Formula	Functional	Remark	Minimum activation energy for surface diffusion by hopping [eV]	Second-lowest directional hopping barrier for surface diffusion [eV]	E_a for exchange with a surface atom [eV]
Co adatom on Cu(110)	r2SCAN+rVV10	this method missed its lab check on barriers	0.352	1.486	0.358